Compound, Symmetry, System, Theory, Average outward movement of the atoms coordinating the defect site [Å], Largest host-atom relaxation distance [Å]
FePt₄Ni₃, P4mm, "neutral nickel monovacancy (V_Ni) (next to 2 Fe, 6 Ni and 4 Pt), simulation box of 32 atoms", r2SCAN, -0.025, 0.128
Ti6CO2, Pnnm, "neutral C vacancy, 36-atom cell", r2SCAN, 0.035, 0.077
Rb₂TeN₂, C2/c, "neutral tellurium monovacancy (V_Te), simulation box of 30 atoms", r2SCAN, -0.280, 1.232
Mg8LaZn4, I4/mmm, "neutral Zn-on-La antisite, 52-atom cell", r2SCAN, -0.009, 0.206